{"compound": "Ir1 Ta1", "space_group": "P2₁/m", "method": "r2SCAN meta-GGA", "C_abs/V of a small sphere in water (400–700 nm) [μm²/μm³]": 9.4, "C_abs/V of a small sphere in water (700–1350 nm) [μm²/μm³]": 4.9}